Q: What does r2SCAN+rVV10 give for triclinic C2H10ClFeN6O3S2 (space group P-1)?
A: The electrons per atom (filled shells, N 2p) is 3.7, the band centre from the valence band top (filled shells, N 2p) is -6.29 eV, the electrons per atom (filled shells, H 1s) is 0.5, the band centre from the valence band top (filled shells, H 1s) is -8.35 eV, the electrons per atom (filled shells, S 3p) is 4.4 and the band centre from the valence band top (filled shells, S 3p) is -2.29 eV.

Task: estimate the r2SCAN meta-GGA result for orthorhombic Au2 C2 La5 (space group Pbam).
Answer: electrons per atom (filled shells, La 5d) 2.1, band centre from the Fermi level (filled shells, La 5d) -1.81 eV, electrons per atom (filled shells, La 4f) 0.2, band centre from the Fermi level (filled shells, La 4f) -1.77 eV, electrons per atom (filled shells, Au 5d) 9.5 and band centre from the Fermi level (filled shells, Au 5d) -4.78 eV

Task: estimate the r2SCAN+U result for K2CoPt2O6 (space group C2/m).
Answer: electrons per atom (filled shells, K 3p) 5.9, band centre from the valence band top (filled shells, K 3p) -13.13 eV, electrons per atom (filled shells, Co 3d) 7.2, band centre from the valence band top (filled shells, Co 3d) -2.37 eV, electrons per atom (filled shells, Pt 5d) 7.7 and band centre from the valence band top (filled shells, Pt 5d) -3.54 eV

Q: What does r2SCAN meta-GGA give for Sr5In2Ge (space group I4/mcm)?
A: The electrons per atom (filled shells, In 5s) is 1.5, the band centre from the Fermi level (filled shells, In 5s) is -5.26 eV, the electrons per atom (filled shells, In 5p) is 3.1, the band centre from the Fermi level (filled shells, In 5p) is -1.14 eV, the electrons per atom (filled shells, Ge 4s) is 1.8 and the band centre from the Fermi level (filled shells, Ge 4s) is -7.39 eV.

Q: What does r2SCAN meta-GGA give for CaPdGaGe2 (space group I-4m2)?
A: The electrons per atom (filled shells, Pd 4d) is 9.4, the band centre from the Fermi level (filled shells, Pd 4d) is -3.55 eV, the electrons per atom (filled shells, Ga 4s) is 1.1, the band centre from the Fermi level (filled shells, Ga 4s) is -7.42 eV, the electrons per atom (filled shells, Ga 4p) is 2.2 and the band centre from the Fermi level (filled shells, Ga 4p) is -4.71 eV.

Q: What does r2SCAN meta-GGA give for monoclinic Bi4 O11 V2 (space group P21/c)?
A: The electrons per atom (filled shells, O 2p) is 4.9 and the band centre from the valence band top (filled shells, O 2p) is -2.42 eV.

Task: estimate the r2SCAN meta-GGA result for rhombohedral Ir2 Y4 Zn1 (space group R-3m).
Answer: electrons per atom (filled shells, Y 4d) 2.2, band centre from the Fermi level (filled shells, Y 4d) -2.17 eV, electrons per atom (filled shells, Ir 5d) 8.1, band centre from the Fermi level (filled shells, Ir 5d) -2.61 eV, electrons per atom (filled shells, Zn 3d) 9.9 and band centre from the Fermi level (filled shells, Zn 3d) -7.45 eV

Task: estimate the r2SCAN meta-GGA result for tetragonal Au3 Ge4 Pd1 Y2 (space group P-4m2).
Answer: electrons per atom (filled shells, Ge 4s) 1.5, band centre from the Fermi level (filled shells, Ge 4s) -8.94 eV, electrons per atom (filled shells, Ge 4p) 3.0 and band centre from the Fermi level (filled shells, Ge 4p) -3.77 eV

Q: What does r2SCAN meta-GGA give for Y3RhIrPtZn3 (space group P-6)?
A: The electrons per atom (filled shells, Y 4d) is 2.2, the band centre from the Fermi level (filled shells, Y 4d) is -2.82 eV, the electrons per atom (filled shells, Rh 4d) is 8.8, the band centre from the Fermi level (filled shells, Rh 4d) is -2.32 eV, the electrons per atom (filled shells, Ir 5d) is 8.3 and the band centre from the Fermi level (filled shells, Ir 5d) is -2.57 eV.

Task: estimate the r2SCAN+rVV10 result for monoclinic Pt1 Se7 Ta2 (space group C2/m).
Answer: electrons per atom (filled shells, Pt 5d) 8.5, band centre from the Fermi level (filled shells, Pt 5d) -4.34 eV, electrons per atom (filled shells, Ta 5d) 3.8, electrons per atom (filled shells, Se 4p) 4.3 and band centre from the Fermi level (filled shells, Se 4p) -3.47 eV

Q: What does r2SCAN meta-GGA give for orthorhombic Br2 Li1 O4 Sb3 (space group Amm2)?
A: The electrons per atom (filled shells, Br 4p) is 5.5 and the band centre from the valence band top (filled shells, Br 4p) is -1.92 eV.

Task: estimate the r2SCAN meta-GGA result for tetragonal Pd4 Pt1 Sn3 Sr2 (space group P-4m2).
Answer: electrons per atom (filled shells, Sn 5p) 2.9 and band centre from the Fermi level (filled shells, Sn 5p) -2.87 eV

Q: What does r2SCAN+rVV10 give for tetragonal Cl6 Cs2 Hg1 Pt1 (space group I4/mmm)?
A: The electrons per atom (filled shells, Cs 5p) is 6.0, the band centre from the valence band top (filled shells, Cs 5p) is -7.34 eV, the electrons per atom (filled shells, Hg 5d) is 9.9, the band centre from the valence band top (filled shells, Hg 5d) is -6.65 eV, the electrons per atom (filled shells, Pt 5d) is 8.6 and the band centre from the valence band top (filled shells, Pt 5d) is -1.74 eV.

Q: What does r2SCAN meta-GGA give for hexagonal Mn1 S2 Zr6 (space group P-62m)?
A: The electrons per atom (filled shells, Zr 4d) is 3.2, the band centre from the Fermi level (filled shells, Zr 4d) is -1.87 eV, the electrons per atom (filled shells, Mn 3d) is 5.8, the band centre from the Fermi level (filled shells, Mn 3d) is -2.29 eV, the electrons per atom (filled shells, S 3p) is 4.5 and the band centre from the Fermi level (filled shells, S 3p) is -5.82 eV.

Q: What does r2SCAN meta-GGA give for LaCoGe3 (space group Cmmm)?
A: The electrons per atom (filled shells, Ge 4s) is 1.4, the band centre from the Fermi level (filled shells, Ge 4s) is -8.60 eV, the electrons per atom (filled shells, Ge 4p) is 2.7 and the band centre from the Fermi level (filled shells, Ge 4p) is -3.11 eV.

Q: What does r2SCAN+U give for orthorhombic Am1 Ba2 O6 Pu1 (space group Immm)?
A: The electrons per atom (filled shells, Ba 5p) is 5.9, the band centre from the valence band top (filled shells, Ba 5p) is -13.12 eV, the electrons per atom (filled shells, Pu 6d) is 1.5, the band centre from the valence band top (filled shells, Pu 6d) is -4.19 eV, the electrons per atom (filled shells, Pu 5f) is 4.8 and the band centre from the valence band top (filled shells, Pu 5f) is -1.82 eV.

Q: What does r2SCAN+rVV10 give for hexagonal Mo1 Se4 Ta1 (space group P-6m2)?
A: The electrons per atom (filled shells, Ta 5d) is 3.9, the electrons per atom (filled shells, Mo 4d) is 5.2, the band centre from the Fermi level (filled shells, Mo 4d) is -2.86 eV, the electrons per atom (filled shells, Se 4p) is 4.3 and the band centre from the Fermi level (filled shells, Se 4p) is -3.26 eV.

Q: What does r2SCAN meta-GGA give for CsAu(N3)4 (space group C2/c)?
A: The electrons per atom (filled shells, Cs 5p) is 6.0, the band centre from the valence band top (filled shells, Cs 5p) is -6.38 eV, the electrons per atom (filled shells, Au 5d) is 9.1, the band centre from the valence band top (filled shells, Au 5d) is -3.96 eV, the electrons per atom (filled shells, N 2p) is 3.2 and the band centre from the valence band top (filled shells, N 2p) is -4.66 eV.

Task: estimate the r2SCAN meta-GGA result for tetragonal Hf1 Nb1 O1 Zr2 (space group P4/mmm).
Answer: electrons per atom (filled shells, Hf 5d) 2.8, band centre from the Fermi level (filled shells, Hf 5d) -2.16 eV, electrons per atom (filled shells, Zr 4d) 2.9, band centre from the Fermi level (filled shells, Zr 4d) -1.96 eV, electrons per atom (filled shells, Nb 4d) 4.3 and band centre from the Fermi level (filled shells, Nb 4d) -1.54 eV

Q: What does r2SCAN+rVV10 give for tetragonal Br1 Cl2 Ge1 I1 Tl2 (space group I4mm)?
A: The electrons per atom (filled shells, Tl 6s) is 2.0, the band centre from the valence band top (filled shells, Tl 6s) is -5.05 eV, the electrons per atom (filled shells, Tl 6p) is 0.8, the electrons per atom (filled shells, Ge 4s) is 1.9, the band centre from the valence band top (filled shells, Ge 4s) is -6.92 eV and the electrons per atom (filled shells, Ge 4p) is 1.7.

Q: What does r2SCAN+U give for ScNpO4 (space group Cmmm)?
A: The electrons per atom (filled shells, O 2p) is 4.7 and the band centre from the valence band top (filled shells, O 2p) is -3.16 eV.

Q: What does r2SCAN+rVV10 give for monoclinic C10H8N2O4 (space group P21)?
A: The electrons per atom (filled shells, C 2p) is 2.7, the band centre from the valence band top (filled shells, C 2p) is -4.53 eV, the electrons per atom (filled shells, H 1s) is 0.7, the band centre from the valence band top (filled shells, H 1s) is -5.06 eV, the electrons per atom (filled shells, O 2p) is 4.5 and the band centre from the valence band top (filled shells, O 2p) is -2.98 eV.

Q: What does r2SCAN+rVV10 give for orthorhombic Ag1 La1 Se1 Sr1 Te2 (space group Cmcm)?
A: The electrons per atom (filled shells, Ag 4d) is 9.8, the band centre from the valence band top (filled shells, Ag 4d) is -4.11 eV, the electrons per atom (filled shells, La 5d) is 1.9, the electrons per atom (filled shells, La 4f) is 0.2, the band centre from the valence band top (filled shells, La 4f) is -1.21 eV and the electrons per atom (filled shells, Te 5s) is 1.8.

Task: estimate the r2SCAN+U result for monoclinic Cd2 Cu1 Np1 O6 (space group C2/m).
Answer: electrons per atom (filled shells, Np 5f) 3.6, band centre from the valence band top (filled shells, Np 5f) -1.74 eV, electrons per atom (filled shells, O 2p) 4.8 and band centre from the valence band top (filled shells, O 2p) -2.79 eV

Task: estimate the r2SCAN meta-GGA result for hexagonal Hf5 Pd1 Sb3 (space group P63/mcm).
Answer: electrons per atom (filled shells, Hf 5d) 3.3, band centre from the Fermi level (filled shells, Hf 5d) -2.36 eV, electrons per atom (filled shells, Pd 4d) 9.2, band centre from the Fermi level (filled shells, Pd 4d) -3.84 eV, electrons per atom (filled shells, Sb 5s) 1.4 and band centre from the Fermi level (filled shells, Sb 5s) -10.60 eV

Q: What does r2SCAN+rVV10 give for monoclinic Cd1 Cl6 Li2 Sr1 (space group C2/c)?
A: The electrons per atom (filled shells, Cd 4d) is 10, the band centre from the valence band top (filled shells, Cd 4d) is -6.34 eV, the electrons per atom (filled shells, Cl 3p) is 5.8 and the band centre from the valence band top (filled shells, Cl 3p) is -1.24 eV.

Q: What does r2SCAN meta-GGA give for monoclinic Ni1 P2 V3 (space group Pm)?
A: The electrons per atom (filled shells, V 3d) is 4.1, the band centre from the Fermi level (filled shells, V 3d) is -2.38 eV, the electrons per atom (filled shells, Ni 3d) is 8.8, the band centre from the Fermi level (filled shells, Ni 3d) is -2.89 eV, the electrons per atom (filled shells, P 3p) is 3.8 and the band centre from the Fermi level (filled shells, P 3p) is -5.48 eV.

Q: What does r2SCAN meta-GGA give for monoclinic Hg2 Mo2 O9 Te1 (space group P21/c)?
A: The electrons per atom (filled shells, Hg 5d) is 9.9, the band centre from the valence band top (filled shells, Hg 5d) is -5.44 eV, the electrons per atom (filled shells, Mo 4d) is 3.4, the band centre from the valence band top (filled shells, Mo 4d) is -4.76 eV, the electrons per atom (filled shells, Te 5s) is 1.4 and the band centre from the valence band top (filled shells, Te 5s) is -8.57 eV.

Q: What does r2SCAN meta-GGA give for Ba2GdRuO6 (space group Fm-3m)?
A: The electrons per atom (filled shells, Ba 5p) is 5.9, the band centre from the valence band top (filled shells, Ba 5p) is -11.51 eV, the electrons per atom (filled shells, Gd 5d) is 1.4, the band centre from the valence band top (filled shells, Gd 5d) is -3.21 eV, the electrons per atom (filled shells, Gd 4f) is 7.1 and the band centre from the valence band top (filled shells, Gd 4f) is -2.55 eV.

Task: estimate the r2SCAN+rVV10 result for rhombohedral Ce1 Na3 Sc3 Se8 (space group R-3m).
Answer: electrons per atom (filled shells, Ce 5d) 2.2, electrons per atom (filled shells, Ce 4f) 1.0, band centre from the valence band top (filled shells, Ce 4f) -0.62 eV, electrons per atom (filled shells, Sc 3d) 1.6, electrons per atom (filled shells, Se 4p) 4.8 and band centre from the valence band top (filled shells, Se 4p) -1.77 eV

Q: What does r2SCAN meta-GGA give for tetragonal Ba1 Ca2 Pt1 Sr1 (space group P4/mmm)?
A: The electrons per atom (filled shells, Ba 5p) is 6.0, the band centre from the Fermi level (filled shells, Ba 5p) is -13.95 eV, the electrons per atom (filled shells, Pt 5d) is 9.6 and the band centre from the Fermi level (filled shells, Pt 5d) is -3.03 eV.

Task: estimate the r2SCAN meta-GGA result for monoclinic Au7 Ga3 Sn1 (space group C2/m).
Answer: electrons per atom (filled shells, Sn 5s) 1.8, band centre from the Fermi level (filled shells, Sn 5s) -6.85 eV, electrons per atom (filled shells, Sn 5p) 2.5 and band centre from the Fermi level (filled shells, Sn 5p) -3.47 eV